Calculated properties

zinc-blende AlAs, Ge incorporated on the Al sublattice, μ_tot(q = +1) = 0 μB, μ_tot(q = 0) = 1 μB; DD-r²SCAN; ΔQ in the one-dimensional configuration coordinate diagram (+1/0): 1.79 amu^½ Å; largest atomic displacement between the +1 and 0 charge states: 0.09 Å
diamond cubic Si, pair made of the Fe interstitial and a substitutional Au dopant, charge 0, spin 3/2, about Cs symmetry, nucleus: Si with 4 Si at 2.34 to 2.41 Å and 1 Fe at 2.40 Å, 2.4 Å from the atom with the most spin, mean of 2 alike; r²SCAN on HSE06 geometries (remark: the isotropic part lacks core polarization); isotropic HFCC of ²⁹Si: -1.02 MHz; silicon-29 dipolar hyperfine coupling constant (A∥ − A_iso)/2: 2.10 MHz
CuAl2 in I4/mcm, randomly distributed Co_Cu substitutional defects, c = 11.9/100 per lattice site, or 36% relative to Cu sites only; LDA on PBEsol geometries; DOS at E_F: 0.44 states/(eV atom)
gas-phase protolysis NiH(tmeda)Cl + H2 → NiH2(tmeda) + HCl, tmeda: tetramethylethylenediamine; ωB97X-D3(BJ) (remark: a ground state's spin is unsure); Ni–Cl interatomic distance for the bond that reacts in the first reactant: 2.23 Å; Ni–Cl Mayer bond order in the first reactant (reacting bond): 0.76; Ni Hirshfeld charge (first reactant): 0.18 e
non-crystalline In–Ga–Zn oxide with [In]:[Ga]:[Zn] = 1:2:1, In atom (bonded to 6 O at 2.14 to 2.29 Å), pristine, quenched model 7; DFT-r2SCAN (remark: such values missed their lab check, which had only other elements; a learned potential made the glass); ¹¹⁵In C_Q: -142 MHz; asymmetry η_Q of the quadrupole coupling tensor: 0.57
bare GaAs(110) surface, reaction Si2Cl6 → SiCl3* + SiCl3* (dissociative adsorption; SiCl3 = trichlorosilyl), 1.35 nm² supercell; ωB97M-V//r²SCAN+rVV10 (remark: not checked against measurements); energy change on going from the separated reactants to the product: -1.61 eV
gaseous NbCl5(NH3), name: amminepentachloroniobium; binary-encounter-Bethe (BEB) theory on G0W0 levels//ωB97X-D3(BJ) (remark: not checked against measurements); 12 eV total electron ionisation (EI) cross-section: 0.552 Å²; 15 eV total electron ionisation (EI) cross-section: 3.96 Å²; 20 eV total electron ionisation (EI) cross-section: 10.2 Å²; 30 eV total electron ionisation (EI) cross-section: 18.2 Å²; 50 eV total electron ionisation (EI) cross-section: 24.3 Å²; 70 eV total electron ionisation (EI) cross-section: 25.3 Å²
Rh(NH2)Cl2 + NH3 → Rh(NH2)2Cl + HCl (gas-phase protonolysis); collision-limit rate theory on CCSD(T)//ωB97X-D3(BJ) (remark: the same calculation in ωB97M-V missed its lab check on rates; no saddle was found, and the real rate may be far lower; a large T1 diagnostic; needs a change of spin, so may be far slower; the pair may be trapped as a complex; a second search found a slower path, over a saddle); log10 of the upper limit to the high-pressure rate constant (cm³ molecule⁻¹ s⁻¹) for the singlet pathway at 100 °C: -10.9; log10 of the upper limit to the high-pressure rate constant (cm³ molecule⁻¹ s⁻¹) for the singlet pathway at 200 °C: -10.7; log10 of the upper limit to the high-pressure rate constant (cm³ molecule⁻¹ s⁻¹) for the singlet pathway at 300 °C: -10.6; log10 of the upper limit to the high-pressure rate constant (cm³ molecule⁻¹ s⁻¹) for the singlet pathway at 400 °C: -10.5
wurtzite AlN, Ni interstitial, net charge: +1, unpaired electrons: 1; PBEsol (partly with r²SCAN force constants) + T-matrix (remark: not checked against measurements; the defect's scattering is probably a little low; a charged defect's resonance can depend on the cell's size; leaves out scattering by the defect's spin or reorientation; sensitive to a small gap between the defect's levels); lowest resonance frequency of phonon scattering from scattering phase shifts, sharp and broad resonances alike: 2.3 THz
amorphous In-Ga-Zn oxide (In:Ga:Zn = 1:4:1), In atom (bonded to 6 O; 3.59 Å from the defect) at interstitial H (charge -1; as a hydroxyl; nearest metals Ga at 2.5 Å, Zn at 2.7 Å, In at 2.7 Å, Ga at 3.0 Å and In at 3.0 Å); LAK on r²SCAN geometries (remark: such values missed their lab check, which had only other elements; a learned potential made the glass; it may ionize in a larger cell; metals trap two of the electrons, and in HSE06 such forms are almost never as stable as charge +1; includes a lasting rearrangement of the glass); ¹¹⁵In C_Q: 262 MHz
V_O + H near the interface of a-HfO2 on a-SiO2, distance from interface 1 into the amorphous HfO2: 2.7 Å; DFT-r2SCAN (remark: one site in one model; includes a wider rearrangement of the stack; a lower structure may be missing; the passivant doesn't stay bonded at the defect; a nearby site is lower; a lower state of another sort isn't counted; not checked against measurements); hydrogen binding energy (positive when bound, relative to the free atom) for E_F at the top of the valence band of amorphous HfO2: 4.19 eV
reaction [Al(N(CH3)2)3]2(g) + 1/2 [NiCl2]2(g) → Ni(s) + 2 Al(N(CH3)2)2Cl(g) + 2 CH3NCH2(g) + H2(g); optB88-vdW//rev-vdW-DF2 (remark: this method missed its lab check, putting depositions too far uphill); ΔE_el for the reaction: 1.85 eV; free energy change of the reaction at 200 °C, 1 bar of each gas: -1.27 eV; free energy change of the reaction at 300 °C, 1 bar of each gas: -1.84 eV; free energy change of the reaction at 400 °C, 1 bar of each gas: -2.40 eV
H2O on Ru(0001) with 1.9 preadsorbed MeCp ligands per nm², supercell area of 1.59 nm²; r²SCAN+rVV10//rev-vdW-DF2 (remark: the same calculation in rev-vdW-DF2 missed its lab check on clean surfaces); adsorbate binding energy (negative = attractive): -0.65 eV
F penetration into NiSi(111) (Ni/Si termination), axis convention b < a < c, the least-bound F of an adlayer with θ(F) = 5.2 nm⁻² (4 per cell), other F atoms remaining on the surface, hop from the preferred adsorption site to the preferred site 0–2.15 Å deep; r²SCAN+rVV10 + harmonic transition-state theory on rescaled rev-vdW-DF2 geometries and vibrations (remark: not checked against measurements; a whole plane shifted sideways, so it may depend on the slab's size; the saddle leads to a state with another adatom moved); log₁₀(k/s⁻¹) at 200 °C: -35.3; log₁₀(k/s⁻¹) at 300 °C: -27.0; log₁₀(k/s⁻¹) at 400 °C: -21.2
Al(hfac)(CH3) adsorbed on Rh(100), hfac: hexafluoroacetylacetonate; rev-vdW-DF2; longest carbon-carbon bond length in the adsorbate: 1.53 Å; length of the longest C-F bond within the adsorbed species: 1.36 Å
monoclinic HfO2 in P21/c, Os on Hf's site, charge +1, spin 3/2, about C1 symmetry, nucleus: O with 1 Os at 1.95 Å and 2 Hf at 2.19 to 2.22 Å, 1.95 Å from the atom with the most spin; r²SCAN on HSE06 geometries; C_Q(¹⁷O): -4.77 MHz; Voronoi spin population of the atom: 0.185 electrons